crystal & symmetry & system & theory & remark & formation enthalpy [eV/atom] \\
\hline
Mg₄Cd₃Hg₃S₂Se₈ & Pm, No. 6 & - & WC & - & -0.72 \\
ScIn₂N₃ & P3m1, No. 156 & - & DFT-PBEsol & - & -0.60 \\
Ba₅Se₂S₂Te & Immm, No. 71 & - & DFT (LDA) & doubtful: it includes the strain energy of another functional's geometry & -2.19 \\
BaMo2O6 & P-31m & - & DFT-PBEsol & - & -2.30 \\
AlPSiS & P3m1, No. 156 & two-dimensional crystal, 1 monolayer & PET-OMat-S+D3(BJ) (machine-learned potential) & - & -0.48 \\
Cu₂In₂Sb & C2/m, No. 12 & - & PET-MAD-S 1.6 (machine-learned potential) & - & 0.09 \\
Mo5WSi2 & P-4m2 & - & DFT-PBEsol & - & -0.33 \\
Mg₃ZnPt₆Si₂ & R3m, No. 160 & - & DFT-HSE06 & doubtful: it includes the strain energy of another functional's geometry & -0.88 \\
Ti2Pd2GaBi & I-42d & - & PET-OMat-S (machine-learned potential) & - & -0.44 \\
Pt₇Sn₃ & C2/m, No. 12 & - & PET-OMat-S (machine-learned potential) & - & -0.35 \\
Ce₆CoSn₂ & P6̄2m, No. 189 & - & PET-OMat-S (machine-learned potential) & - & -0.35 \\
Fe₆PtPdNi₄ & P4mm, No. 99 & - & mBEEF & doubtful: it includes the strain energy of another functional's geometry & -0.17 \\